First-principles data

[LAK on r²SCAN geometries] a-InGaZnO (In:Ga:Zn = 10:1:1), O atom (bonded to 3 In at 2.11 to 2.27 Å), pristine, quenched model 7 (remark: such values missed their lab check; a learned potential made the glass): ¹⁷O C_Q = -2.93 MHz
[hybrid DFT (HSE06)] O vacancy close to the Ge(001)/SiO2 interface, 0.7 Å from interface 2 in a-SiO2, coordinated by 1 Ge and 1 Si (remark: one site in one model; one charge is only metastable; this method missed its lab check): +2/+1 trap level above the germanium valence band edge = -0.31 eV, (+2/+1) charge transition level below the CBM of Ge = 0.97 eV, +2/+1 CTL referenced to the VBM of amorphous SiO2 = 3.44 eV, conduction band minimum of amorphous SiO2 minus the (+2/+1) charge transition level = 4.03 eV, +2/0 trap level above the germanium valence band edge = -0.98 eV, (+2/0) charge transition level below the CBM of Ge = 1.65 eV
[DFT (r2SCAN)] F at a Σ17(530)[001] STGB of bcc W, W substitutional site, 0.6 Å off the boundary plane, 1 solute/0.88 nm² (remark: this method missed its lab check): dopant or impurity segregation energy, bulk W substitutional site as zero (negative if trapped) = -3.10 eV
[ωB97M-V/SMD//B3LYP-D4] the third transition state in the aqueous cleavage of the Si-H bond of SiH2(GeH3)-H (a cluster model of SiGe) by OH⁻ with N(CH3)4⁺, 3 further explicit waters, etchant at 1 mol/L, its parts already together, associative path; at this point: H transfer: IAO charge on the central Si atom = 0.89 e, q_IAO(leaving H) = -0.44 e
[DD-PBE0 on HSE06 geometries] wurtzite ZnO in P63mc, Pd on Zn's site, charge +2, spin 1, about C3v symmetry, nucleus: Zn with 4 O at 1.92 to 2.06 Å, 3.02 Å from the atom with the most spin, mean of 3 alike: eQV_zz/h (⁶⁷Zn) = 29.9 MHz, Voronoi spin population of the atom = -0.001 electrons
[hybrid DFT (HSE06)] ordered Hf0.5Zr0.5O2 in Pc, #7, Al substitutional on Zr (Al_Zr), spin magnetic moments of 1 and 0 μB in charge states 0 and -1, respectively (remark: the same atoms are lower as another defect; such barriers missed their lab check, and real ones can be far lower): classical thermal barrier for electron capture from the 1D configuration-coordinate model, starting charge state 0 = 1.72 eV
[hybrid DFT (HSE06)] monoclinic zirconium dioxide in P21/c, #14, complex of a Ti substitutional on Zr and an Y substitutional on Zr (Ti_Zr–Y_Zr), charge 0, spin 1/2, about C1 symmetry, nucleus: O with 3 Zr at 2.05 to 2.17 Å, 2.7 Å from the atom with the most spin (remark: a lower, rearranged state exists): ¹⁷O HFC principal value A_ii (lowest in magnitude) = 1.07 MHz, ¹⁷O HFC principal value A_ii (second largest in magnitude) = 1.21 MHz, largest-magnitude principal value of the ¹⁷O hyperfine tensor = -17.8 MHz, core contribution to the ¹⁷O Fermi contact term = 5.17 MHz
[r²SCAN on r²SCAN+rVV10 geometries] a-Ta2O5 (4.7 OH/nm²), surface Ta atom (bonded to 5 O, and to N of the adsorbate; 3.7 Å below the adsorbate-free surface's top heavy atom) beside intact adsorbed pyridine, coverage 0.79 × 10¹⁴ cm⁻² (remark: one small patch, and a learned potential made the glass; the surface is metastable, as it has a lower form): atoms-in-molecules (AIM) charge on Ta in the ground state = 2.93 e, Bader charge on core-ionised Ta, counting the hole's positive charge = 2.80 e